First-principles data

Q: What does HISS give for a Ga dangling bond (backed by three N) with added H near the interface of Al2O3 on Al0.25Ga0.75N(0001) (Al2O3/Al0.25Ga0.75N interface 1, gallium-polar (0001) orientation of the Al0.25Ga0.75N, 0.8 Å into the Al0.25Ga0.75N) (remark: one site in one model; shallow levels aren't counted; a lower structure may be missing; the passivant doesn't stay bonded at the defect; the defect moves or rebonds away from this site)?
A: The stable charge with the Fermi level at the VBM of Al0.25Ga0.75N is 2 e and the stable charge with the Fermi level at the CBM of Al0.25Ga0.75N is 0.00 e.

Task: estimate the HSE result for an N vacancy near the Si3N4/polar-Al0.25Ga0.75N interfaces (depth 1.8 Å in a-Si3N4 from interface 2 with the N face (000-1) of Al0.25Ga0.75N, site with 3 Si neighbours) (remark: one site in one model; shallow levels aren't counted).
Answer: stable charge with the Fermi level at the VBM of Al0.25Ga0.75N 3 e and stable charge with the Fermi level at the CBM of Al0.25Ga0.75N -1 e